Simulation summary

formula & symmetry & system & theory & remark & result \\
\hline
monoclinic HfO$_2$(001) film on an amorphous SiO$_2$ substrate & - & Hf atom (bonded to 6 O at 1.99 to 2.24 Å; 2.1 Å from the defect's centre; 1.1 Å into the monoclinic HfO2 from the interface) at an O vacancy (charge +2; 0.6 Å into the amorphous SiO2 from the interface) in a stack & r²SCAN ΔSCF on HSE06 geometries & atoms' shifts narrowly missed their lab check; one small model of the interface; the frozen core made Hf's shifts 21% too large in test molecules & Hf 4f binding energy shift with respect to the average peak position within the monoclinic HfO$_2$ without the defect 1.29 eV \\
amorphous Ga-Zn oxide (Ga:Zn = 2:1) & - & O atom (bonded to 2 Ga and 1 Zn; 3.83 Å from the defect) at an O vacancy holding one H (charge +1; as H on metal; the missing O was bonded to 3 Ga; nearest metals Ga at 1.8 Å, Ga at 1.9 Å, Ga at 2.8 Å, Ga at 3.5 Å and Ga at 3.7 Å) & LAK on r²SCAN geometries & such values missed their lab check; a learned potential made the glass; includes a lasting rearrangement of the glass & NQCC C_Q for ¹⁷O 4.94 MHz \\
formation of Ta(N(CH$_3$)$_2$)4(SiH$_3$) and SiH$_3$N(CH$_3$)$_2$ from Ta(N(CH$_3$)$_2$)5 and Si$_2$H$_6$ in the gas phase & - & - & transition-state theory with Eckart tunneling on PW6B95-D3(BJ)//ωB97X-D3(BJ) & not checked against measurements & log₁₀[k$_∞$(100 °C)/(cm³ molec⁻¹ s⁻¹)] -28.7; log₁₀[k$_∞$(200 °C)/(cm³ molec⁻¹ s⁻¹)] -26.2; log₁₀[k$_∞$(300 °C)/(cm³ molec⁻¹ s⁻¹)] -24.6; log₁₀[k$_∞$(400 °C)/(cm³ molec⁻¹ s⁻¹)] -23.4 \\
amorphous 1:1:2 indium-gallium-zinc oxide & - & O atom (neighbours Ga at 1.87 Å (which has 4 O), Zn at 2.00 Å (4 O), In at 2.04 Å (4 O); 2.48 Å from the defect) at an O vacancy (charge +2; the missing O was bonded to 1 In, 1 Ga and 1 Zn; nearest metals In at 2.2 Å, Ga at 2.3 Å, Zn at 2.4 Å, Zn at 3.2 Å and Zn at 3.3 Å) & r²SCAN with a full core hole & such values missed their lab check; a learned potential made the glass & O K-edge NEXAFS onset shift referenced to the same atom without the defect -1.32 eV; O K-edge XAS centroid shift vs. the same atom in the defect-free structure -0.25 eV \\
the aqueous conversion of [Fe(C4H2O4)(H2O)4]⁺ (octahedral, sextet, ligand bound by 2 carboxyl O) to [Fe(C4H3O4)(OH)(H2O)4]⁺ (octahedral, sextet, ligand bound by 1 carboxyl O, protonated at carboxyl O) & - & balanced by liquid water; ligand, in any protonation state: maleate & LC-ωPBE-D3(BJ)/SMD//B3LYP-D4 with no outer waters & not checked against measurements & standard Gibbs energy change at 25 °C 7.1 kJ mol⁻¹ \\
amorphous In-Ga oxide (In:Ga = 1:5) & - & Ga atom (bonded to 5 O; 3.37 Å from the defect) at an O vacancy holding one H (charge -1; as H on metal; the missing O was bonded to 1 In and 2 Ga; nearest metals Ga at 1.7 Å, In at 1.9 Å, Ga at 2.1 Å, Ga at 3.1 Å and Ga at 3.6 Å) & DFT (r2SCAN) & such values missed their lab check; a learned potential made the glass; metals trap two of the electrons, and in HSE06 such forms are almost never as stable as charge +1 & ⁷¹Ga C_Q -11.6 MHz; asymmetry parameter of the nuclear quadrupole interaction 0.41 \\
AuSn & P63/mmc & cleavage on the (10-10) plane, NiAs-type structure, cut between atomic planes 1.26 Å apart, with Sn outermost on both sides & DFT (r2SCAN) & - & cohesive stress at a rigid separation of 0.15 Å 5.50 GPa; cohesive stress at a rigid separation of 0.3 Å 7.96 GPa; cohesive stress at a rigid separation of 0.45 Å 8.66 GPa; cohesive stress at a rigid separation of 0.6 Å 8.42 GPa; cohesive stress at a rigid separation of 0.8 Å 7.45 GPa; cohesive stress at a rigid separation of 1.05 Å 6.07 GPa \\
4H-carborundum & - & (As$_{Si}$ + Sc$_{Si}$) complex, at the h site of Si and the k site of Si, spin moment 1 μB in charge state +1 and 0 μB in charge state 0 & HISS & this method missed its lab check & E(+/0) - E$_{VBM}$ 0.43 eV; E$_{CBM}$ - E(+/0) 3.25 eV \\